| Crystal | Symmetry | System | Method | Remark | Result |
|---|---|---|---|---|---|
| RbAg2FeV2O8 | P-3 | neutral vanadium on the silver site, supercell of 42 atoms | DD-RSH-CAM | not the ground state | calculated gap between filled and empty levels 2.181 eV; net spin moment of the cell 15 μB; largest spin moment on one atom 4.410 μB |
| SnZnSe2 | Pmmn | neutral Sn-on-Zn antisite, 32-atom cell, from the pure elements | r²SCAN | - | defect formation energy 1.46 eV |
| Cd3Zn2S3Se2(100) | Imm2 | 6.0 Å slab | HSE06 | - | surface energy 0.40 J/m2 |
| BaNiZnAs2(100) | I-4m2 | 4.1 Å slab | r²SCAN | - | surface energy 0.65 J/m2 |